Simulation summary

| Compound | Space group | Case | Theory | Remark | Hole mass (harmonic mean over directions) [m_e] |
|---|---|---|---|---|---|
| high-pressure clinoenstatite (MgO3Si) | - | +1% biaxial strain in the (100) plane | DFT-PBEsol | doubtful | 2.697 |
| CO2-III | Cmce | at 4 GPa | rev-vdW-DF2 | - | 2.257 |
| CaO3Se | P2_1/c | +1.5% biaxial strain in the (010) plane | DFT-PBEsol | doubtful | 3.517 |
| Au2N2C2SO | Pm | - | rev-vdW-DF2 | doubtful | 0.993 |